crystal; symmetry; system; method; result
In4GeSb2S; I-42m; -; PET-MAD-S 1.6+D3(BJ) (machine-learned potential); "shear modulus (Hill average) 18.85 GPa; Young's modulus (Hill average) 50.09 GPa; elastic constant C11 63.03 GPa; elastic constant C12 40.83 GPa; elastic constant C13 40.79 GPa; elastic constant C33 67.64 GPa"
Zn2Cd4SeS3Te2; #5; under biaxial strain of -4.5% in the (001) plane; MACE-MPA-0 (machine-learned potential); volume 26.8 Å³/atom
ZrPt2Zn; P4/mmm; -; HSE06; formation energy -0.84 eV/atom
InCdSbSe; #160; keeping the CdInAsSe lattice; HSE06; calculated smallest direct gap 0.548 eV